crystal & functional & d(C_ads–Ti_surf), shortest [angstrom] & intramolecular C–H bond length of the adsorbed species [angstrom] & length of the longest C-C bond within the adsorbed species [angstrom] \\
\hline
CH2CCH on the mixed nitrogen/titanium-terminated TiN (100) surface & rev-vdW-DF2 & 2.27 & 1.09 & 1.36 \\